Simulation summary

compound, system, theory, remark, result
tetragonal perovskite barium metatitanate, "Si substituting for Ti, Δμi = 0 for all elements, relative to the elemental phases", HSE06, the perfect host is probably unstable at 0 K; a hybrid suits this metal reservoir poorly; not checked against measurements, formation energy with Fermi level in mid gap 2.23 eV; most stable charge with Fermi level in mid gap 0.00 e; formation energy with Fermi level at valence band top (charge +2) 0.74 eV; formation energy with Fermi level at valence band top (charge 0) 2.23 eV
the gas-phase dissociative electron attachment e⁻ + GeFI3 → GeFI2 + I⁻, -, PBE0-D3(BJ)//ωB97X-D3(BJ), not checked against measurements, thermochemical threshold energy at 0 K -0.57 eV
antipolar orthorhombic Hf0.5Zr0.5O2 (space group Pbca) with substitutional silicon at 6.25% of cation sites and charge-uncompensated vacancies at 3.12% of O sites, "zero external stress, random alloy modelled by one Hf15Zr15Si2O62 SQS", HSE06 on r2SCAN+rVV10 geometries, not checked against measurements; the polar phase is strongly distorted, highest filled level relative to the polar Pca21 phase's (aligned at the anions) -0.31 eV; lowest empty level relative to the polar Pca21 phase's (aligned at the anions) -0.15 eV
Mg-doped polar orthorhombic Hf0.5Zr0.5O2 (Pca2₁) with Mg on 3.12% of cation sites and charge-compensating vacancies on 1.56% of O sites, "(111) thin film, in-plane biaxial strain +3%, one Zr16Hf15MgO63 quasirandom supercell, homogeneous ferroelectric switching along the Pbcm path in which O²⁻ penetrates the cation planes", HSE06 on r2SCAN+rVV10 geometries, -, calculated band gap (at the transition state) 5.04 eV
low-density a-InGaZnO4 model with ρ = 5.24 g·cm⁻³, "O atom (bonded to 2 In and 1 Ga; 3.77 Å from the defect) at an O vacancy holding two H (charge +2; as one H on metal and a hydroxyl; the missing O was bonded to 2 Ga and 1 Zn; nearest metals Ga at 1.7 Å, Ga at 1.9 Å, In at 4.0 Å, Ga at 4.0 Å and Zn at 4.2 Å)", r2SCAN, such values missed their lab check; a learned potential made the glass, quadrupole coupling C_Q of ¹⁷O 4.77 MHz; field-gradient asymmetry η 0.23
α-cristobalite SiO2 cut along the (101) plane and hydroxylated to 4.9 Q³ Si–OH groups per nm², "etch step (*O)Si(OH)3 + H2O(g) → *OH + Si(OH)4(g) (H2O breaking the last Si-O back bond, with a neighbouring group of the surface as the proton's relay; once the site has reacted with 2 H2O), cell area 1.63 nm²", HSE06-D3(BJ)//r2SCAN+rVV10 with a ωB97M-V cluster correction, r2SCAN+rVV10 missed its lab check on barriers, activation barrier (from the adsorbed state) 1.72 eV; transition-state energy (relative to the separated reactants) 1.06 eV; reverse barrier (from the adsorbed products) 1.45 eV
gas-phase reaction HfCpCl3 + Si(CH3)(OSiH3)3 → Hf(CH3)CpCl2 + SiCl(OSiH3)3, second reactant: a molecular model of a methyl; surface modeled: a low-k organosilicate, CCSD(T)//ωB97X-D3(BJ), not checked against measurements, reaction enthalpy at 298 K 99.5 kJ/mol
homogeneous gas-phase protolytic reaction between SiH2Cl2 and H2O2 producing SiHCl2OOH and H2, -, PBE0-D3(BJ)//ωB97X-D3(BJ), -, reaction enthalpy at 298 K -78.6 kJ/mol
rutile germanium(IV) oxide, "vacant Ge site, charge -2, spin 1, about Ci symmetry, nucleus: O with 3 Ge at 1.86 to 1.93 Å, 2.55 Å from the atom with the most spin, mean of 2 alike", PBEsol on HSE06 geometries, -, isotropic ¹⁷O hyperfine coupling a -1.35 MHz; axial ¹⁷O hyperfine coupling b (A∥ = a + 2b) -3.02 MHz; quadrupole coupling eQVzz/h of ¹⁷O 7.02 MHz; net spin on the atom (in its Voronoi cell) 0.040 electrons
the gas-phase ion-pair formation e⁻ + ScCl2(SH) → ScCl2⁺ + SH⁻ + e⁻, -, PBE0-D3(BJ)//ωB97X-D3(BJ), not checked against measurements, thermochemical threshold energy at 0 K 8.82 eV
gas-phase reaction RhBr3 → RhBr2 + Br, -, r2SCAN-D4//PBE0-D3(BJ), not checked against measurements; a ground state's spin is unsure, bond dissociation enthalpy at 298 K 201.5 kJ/mol
Ru(0001) (clean surface), "surface Ru atom (bonded to H and 9 Ru, and to Si of the adsorbate; 0.1 Å above the adsorbate-free surface's top heavy atom; one of 2 alike) beside reacted SiH2I2 (split into Si (on Ru), 2 × H (on Ru) and 2 × I (on Ru)), areal coverage of 0.99 per square nanometer", RPBE ΔSCF on r2SCAN+rVV10 geometries, "its lab check passed, but had no case like this; other products may be lower", "core-level Ru 3d5/2 binding energy (from the Fermi level, calibrated to one measured line) 279.69 eV; core-level Ru 3d5/2 binding-energy shift (relative to the substrate's own line) -0.30 eV"
aqueous-phase ligand substitution step [GeF2(OH)4]²⁻ + HF ⇄ [GeF3(OH)3]²⁻ + H2O, -, PBE0-D3(BJ)/SMD//B3LYP-D4 with no outer waters, "not checked against measurements, and ωB97M-V/SMD's mean absolute error on binding constants is 8.1 log units", log10 of the equilibrium constant at 25 °C 10.4
"Ni4/MoS2 monolayer, freestanding, with 1 in 16 top S atoms vacant", unreacted with the surface, rev-vdW-DF2, the same calculation in r2SCAN+rVV10 missed its lab check, energy of the heaped or upright form less the flat-lying form 0.13 eV
isolated Cu adatom at an Zn-alloyed B-type step edge on Cu(111) (Zn in alternate edge sites), -, r2SCAN+rVV10, the added element's arrangement is assumed, energy at the step's foot relative to the terrace -0.673 eV
Σ29 (730)[001] symmetric tilt grain boundary in bcc W, -, r2SCAN, -, shortest W-W distance 2.56 Å